Quantum ESPRESSO (ultrasoft) gives the +0.5%-strained Ru/Co₃/Ag₁ heterostructure a work function Φ of 4.64 eV.